Simulation summary

## BiCu₂SbS₄ (Pm)
r2SCAN+D4 results
bulk modulus K: 76 GPa

## barium bismuth telluride (BaBi₂Te₄) (Pnma)
r2SCAN+rVV10 results
bulk modulus K: 39 GPa

## Hf₄AsN₄Te (P2/c)
r2SCAN meta-GGA results
bulk modulus K: 155 GPa

## ScWCN (P63mc)
r2SCAN meta-GGA results
bulk modulus K: 296 GPa

## zirconium arsenide (Zr₃As₂) (Pnma)
r2SCAN meta-GGA results
bulk modulus K: 133 GPa

## B₇AsP₆ (R3)
r2SCAN meta-GGA results
bulk modulus K: 165 GPa

## iron titanium oxide (FeTi₃O₈) (Immm)
r2SCAN+U results
bulk modulus K: 211 GPa

## Li4Zn3S5 (I-4m2)
r2SCAN meta-GGA results
bulk modulus K: 60 GPa

## Co₄₇Si₂₃BH (Pm)
r2SCAN meta-GGA results
bulk modulus K: 228 GPa

## GeB₃₁P₃₂ (P-43m)
r2SCAN+rVV10 results
bulk modulus K: 168 GPa

## NbPd2Pt (I4/mmm)
r2SCAN meta-GGA results
bulk modulus K: 234 GPa

## TiMo3C4 (Pm)
r2SCAN meta-GGA results
bulk modulus K: 330 GPa

## sodium gold germanide (Na₃AuGe₅) (P-62m)
r2SCAN+rVV10 results
bulk modulus K: 53 GPa

## full-Heusler MgPd₂Sb
r2SCAN meta-GGA results
bulk modulus K: 118 GPa

## Ta₃₂Se₅S₈ (Imm2)
r2SCAN+rVV10 results
bulk modulus K: 110 GPa

## NaInS2 (R-3m)
r2SCAN meta-GGA results
bulk modulus K: 53 GPa

## Ti2PbO (P63/mmc)
r2SCAN meta-GGA results
bulk modulus K: 128 GPa

## Mn2InSbO6 (R3)
r2SCAN+U results
bulk modulus K: 170 GPa

## silver aluminum sulfide (AgAl₅S₈) (Pmma)
r2SCAN+rVV10 results
bulk modulus K: 94 GPa

## K8FeSb7S16 (P-1)
r2SCAN+rVV10 results
bulk modulus K: 20 GPa

## lutetium thorium zirconium carbide (Lu₆ThZr₂₀C₂₆) (Fm-3m)
r2SCAN meta-GGA results
bulk modulus K: 193 GPa

## Sr₂Th₃CSb₃ (P6₃/mcm)
r2SCAN meta-GGA results
bulk modulus K: 61 GPa

## cesium scandium selenide (Cs₂Sc₆Se₉) (P-31m)
r2SCAN meta-GGA results
bulk modulus K: 43 GPa

## Hf-Zn compound HfZn (R-3m)
r2SCAN meta-GGA results
bulk modulus K: 116 GPa

## calcium cadmium oxide (CaCdO₂) (Fd-3m)
r2SCAN+rVV10 results
bulk modulus K: 136 GPa

## Ta-W-Co-Au compound Ta₂WCo₂Au₂ (I4/mmm)
r2SCAN meta-GGA results
bulk modulus K: 198 GPa

## magnesium cadmium telluride (Mg₂CdTe₃) (P4₂/mmc)
r2SCAN+rVV10 results
bulk modulus K: 31 GPa

## aluminum molybdenum rhenium nitride (Al₆Mo₈ReN₁₈) (Amm2)
r2SCAN meta-GGA results
bulk modulus K: 287 GPa

## plutonyl sulfate (C2/m)
r2SCAN+rVV10 results
bulk modulus K: 30 GPa

## Cu₂Ga₂Te₃S (C2)
r2SCAN+rVV10 results
bulk modulus K: 64 GPa

## thorium titanium oxide (Th₂TiO₆) (C2/c)
r2SCAN meta-GGA results
bulk modulus K: 158 GPa

## Fe₅SiN₆ (C2)
r2SCAN meta-GGA results
bulk modulus K: 179 GPa